Calculated properties

Compound; Space group; Method; V/N [Å3/atom]
Zn2HgS3; R3m, rhombohedral; DFT (PBEsol); 21